Computed values

Formula; Symmetry; System; Functional; Result
LaSiC6; P6/mmm; orbitals: C La Si; r2SCAN+D4; "C s-orbital weight at EF in the free-standing layer 0.00 %; monolayer C(p) PDOS fraction at EF 42 %; La s-orbital weight at EF in the free-standing layer 3 %; La d-orbital character of the states at EF in the freestanding monolayer 23 %; relative La f contribution to the DOS at the Fermi level of the freestanding monolayer 11 %; Si s-orbital weight at EF in the free-standing layer 4 %"
In3Se4S; Cm; -; r2SCAN+rVV10; V/N 26.9 Å³ per atom
PbIr2S4; Fd-3m; -; hybrid DFT (HSE06); calculated bandgap 0.75 eV
PaV2Si2C; P4/mmm; (103) surface; DFT-PBEsol; surface energy 2.48 J/m^2
Li2Ca2IF5; P4/nmm; -; DFT (r2SCAN); ΔEf -3.42 eV per atom
LiTiW3Si8N16; P6_3/mmc; -; DFT (r2SCAN); calculated bandgap 0.00 eV
Ni25Si9; P-3; -; DFT (r2SCAN); V/N 10.6 Å³ per atom
Ca3CdSe3S; Pm-3m; -; DFT (r2SCAN); V/N 24.7 Å³ per atom
SrCu2SiSe4; I-42m; -; r2SCAN+rVV10; magnetization M 0.00 Bohr magnetons per atom
Ag2Cd2P3S9; R32; -; hybrid DFT (HSE06); magnetization M 0.00 Bohr magnetons per atom
Ba4Ir; I41/amd; -; r2SCAN+rVV10; "elongation of the equilibrium crystal shape 1; flatness of the equilibrium crystal habit 1.24; dominant facet family's share of the equilibrium crystal shape (ECS) area 54 %; mean specific surface energy of the Wulff polyhedron 0.37 J/m^2; formation energy at a particle size of 5 nm -0.016 eV per atom; sphericity of the Wulff shape 0.94"
corundum-type Mg4Ta2O9; P-3c1; -; DFT (r2SCAN); calculated bandgap 4.83 eV
Li2HgSiSe4; P2_1; -; r2SCAN+rVV10; bulk elastic modulus 36 GPa
LuZr2As3; P6_3/mmc; -; DFT (r2SCAN); magnetization M 0.00 Bohr magnetons per atom
Pt3In5; C2/m; -; DFT (r2SCAN); ΔEf -0.58 eV per atom
(110)-oriented Sr5Sn2O9 surface; P4_2/mnm; -; DFT (r2SCAN); surface energy 1.02 J/m^2
Mg2Ta2Mo3Si2N10; R3m; -; DFT (r2SCAN); "mass density 7.61 g/cm³; decomposition energy (negative if stable) 63 meV per atom; E_coh 6.00 eV per atom; electronic DOS g(EF) 0.06 per eV per atom"
HgBe3Te4; P-43m; -; hybrid DFT (HSE06); calculated bandgap 1.72 eV
KLi2VTe4; I-42m; -; hybrid DFT (HSE06); "calculated direct band gap 1.11 eV; calculated SOC-corrected band gap 0.97 eV"
Sr3Cu2Sc2O5Te2; I4/mmm; -; DFT (r2SCAN); ΔEf -2.54 eV per atom
SrHf7O15; P-1; -; DFT (r2SCAN); ΔEf -3.70 eV per atom
PbBi2O6; P-31m; -; DFT (r2SCAN); "mass density 8.30 g/cm³; E_coh 3.70 eV per atom"
(0001)-oriented CdTa3S6 surface; P6_322; slab: large; learned potential, on a structure that it relaxed and DFT didn't; machine-learning force field (MLFF) adsorption energy ΔE_ads of H at a geometry relaxed only with the MLFF -0.46 eV
Zr8B6N4Te; P-6m2; -; DFT (r2SCAN); "shear modulus G 169 GPa; Young modulus 404 GPa"
WIr; Pmma; -; DFT (r2SCAN); bulk elastic modulus 361 GPa
Li3CaYSiN4; C2/m; -; DFT (r2SCAN); "mass density 3.50 g/cm³; decomposition energy (negative if stable) 68 meV per atom; E_coh 4.65 eV per atom"
Nb3Au; P4/mmm; -; DFT (r2SCAN); "mass density 11.08 g/cm³; decomposition energy (negative if stable) 45 meV per atom; E_coh 5.77 eV per atom; electronic DOS g(EF) 0.83 per eV per atom"
Ag2CdGeTe4; I-4; -; hybrid DFT (HSE06); calculated direct band gap 0.82 eV
Bi10MnTe7; C2/m; -; r2SCAN+rVV10; exfoliation energy per unit area without the van der Waals term 10.7 meV/Å^2
SrSbF7; P-1; -; DFT (r2SCAN); magnetization M 0.00 Bohr magnetons per atom
zircon-type CaCrO4; -; -; DFT (r2SCAN); magnetization M 0.00 Bohr magnetons per atom
MoGaGe; Fdd2; -; DFT (r2SCAN); "shear modulus G 104 GPa; Young modulus 259 GPa"